Simulation summary

* Mg2 P2 Pd5 [P4/mmm], Au_Pd (14-fold site), 1-in-20 replacement: r2SCAN-L D(E) averaged from about 0.4 eV below to about 0.4 eV above EF 0.233 states/eV per atom
* Ba2 H1 I1 O1, film with its surfaces parallel to the (100) planes, film thickness ~12 Å, plane indexed on the ordered lattice, Sr replacing the outermost Ba atoms: HSE06 electron affinity (EA) 1.3 eV
* Ca5 Mg1 [P-6m2], neutral Mg_Ca (site 2 of 3), 24-atom cell, Mg-rich growth conditions: PBEsol ΔEf 0.0 eV
* Hf1 Pt4 Se9 Te1 [P3m1], neutral V_Pt (site 4 of 4), 45 atoms per supercell, pure elements as reference: BEEF-vdW (remark: doubtful: it includes the strain energy of another functional's geometry) ΔEf 3.0 eV
* As1 Ba3 P1 S8 [P3m1]: PBEsol highest Γ-point phonon frequency of the simulation cell 579.8 cm-1, median energy of optical excitations 5.734 eV
* Ge3 Sn1 Te4 [Pm]: SCAN+rVV10 calculated maximum gap around the Fermi energy 0.349 eV, calculated energy separation between the highest filled and lowest empty states 0.349 eV
* Ba2NiZn [R3m], (11-20) surface, 8.7 Å film: r2SCAN+rVV10 surface energy per unit area 0.6 J/m2
* Cs3 Nb1 O8 [I-42m], neutral V_Cs (8-fold site), 24 atoms per supercell, pure elements as reference: r2SCAN ΔEf 4.2 eV
* Os1 Sb1 Ta1 [F-43m]: PBEsol E_f -0.2 eV/atom
* N5 Nb2 Ti2 Zr1 (1 1 0) surface [I4mm], slab thickness = 6.5 Å: PBEsol surface energy per unit area 1.5 J/m2
* C14 Be2W [P63/mmc]: rMGGAC D(E) averaged from about 0.4 eV below to about 0.4 eV above EF 0.199 states/eV per atom
* zincblende magnesium telluride, Ga_Mg, 1-in-16 replacement: SevenNet-l3i5 (machine-learned potential) substitutional energy 1.5 eV
* Ag3 Cu1 (11-20) surface [R-3m], slab thickness = 7.0 Å: r2SCAN average nearest-neighbor distance ⟨dNN⟩ 2.674 angstrom, slab thickness d between the centres of the outermost atoms 5.754 angstrom, shortest interatomic distance d_min 2.377 angstrom
* FeNiSb6 [C2/m], neutral Sb interstitial, 32-atom cell: r2SCAN calculated energy separation between the highest filled and lowest empty states 0.000 eV
* Si2 Ti3 [P4/mbm], neutral N_i, supercell size: 30 atoms: LDA D(E) averaged from about 0.4 eV below to about 0.4 eV above EF 0.651 states/eV per atom
* K2MoO2S2 [C2/c], (001) surface, 12.3 Å film: HSE06 electron affinity (EA) 3.2 eV